Computed values

Cr₇Li₁₇O₂₄ [P1, #1] by r2SCAN meta-GGA → volume per atom 8.3 A^3/atom
VCu₂NaSe₄ [Cc, #9] by r2SCAN+rVV10 → magnetization M 0.00 μ_B/atom